First-principles data

Compound & Space group & Functional & Result \\
\hline
cubic K$_2$LiAlF$_6$ & - & r2SCAN meta-GGA & energy spacing of the two uppermost valence bands 0.00 eV \\
MgZnRhO$_4$ & Imma, orthorhombic & r2SCAN meta-GGA & average Bader charge of Mg 1.75 e; average Bader charge of Zn 1.34 e; average Bader charge of Rh 1.60 e; average Bader charge of O -1.17 e \\
(O$_2$)ZrF$_5$ & Cmmm, orthorhombic & r²SCAN+rVV10 & O–O nearest-neighbor distance 1.14 Å; Zr–F nearest-neighbor distance 2.06 Å \\
EuBiSb & Cmcm, orthorhombic & r²SCAN+rVV10 & bandgap calculated with spin–orbit coupling (SOC) 0.00 eV \\
Mg$_2$CuIn & P6$_3$/mmc, hexagonal & r2SCAN meta-GGA & 3d-projected electron count per Cu site in the occupied bands 9.8; centre of gravity of the occupied Cu 3d states with respect to the Fermi energy -3.70 eV; 5s-projected electron count per In site in the occupied bands 1.5; centre of gravity of the occupied In 5s states with respect to the Fermi energy -6.16 eV; 5p-projected electron count per In site in the occupied bands 3.4; centre of gravity of the occupied In 5p states with respect to the Fermi energy -2.98 eV \\
Mg$_4$Bi & I4/m, tetragonal & r2SCAN meta-GGA & shear modulus G 19.0 GPa; Young's modulus (Y) 49.5 GPa; Poisson's coefficient ν 0.30; crystallographic density D$_x$ 4.25 g/cm³; bulk modulus under hydrostatic loading 41.8 GPa; universal anisotropic index 0.25 \\
Li3CuO2F2 & Cmmm & r²SCAN shifted to the HSE06 gap & index of refraction along a at a wavelength of 589 nm 1.98; refractive index at 589 nm for light polarized along b 1.56; n$_c$(589 nm) 2.23 \\
NiCu$_4$Zn$_{15}$ & P4/mmm, tetragonal & r2SCAN meta-GGA & formation energy -0.1 eV/atom \\
YRh5In4 & P4/mmm & r2SCAN meta-GGA & Rh–In nearest-neighbor distance 2.78 Å; Y–Rh nearest-neighbor distance 2.90 Å \\
SnMoF5 & C2/c & r²SCAN+U & Mo-site μ$_{spin}$ magnitude (incl. SOC) 1.74 μ_B \\
CoNi$_2$Cu & R$\bar{3}$m, rhombohedral & r2SCAN meta-GGA & interband contribution to ε$_2$ at 0.5 eV 67; interband contribution to ε$_2$ at 0.75 eV 40; interband contribution to ε$_2$ at 1 eV 30; interband contribution to ε$_2$ at 1.25 eV 28; interband contribution to ε$_2$ at 1.5 eV 26; interband contribution to ε$_2$ at 2 eV 17 \\
Zr$_4$ZnGa & I422, tetragonal & r2SCAN meta-GGA & real part of the relative permittivity at 633 nm -1.4; imaginary part of the dielectric constant at a wavelength of 633 nm 23 \\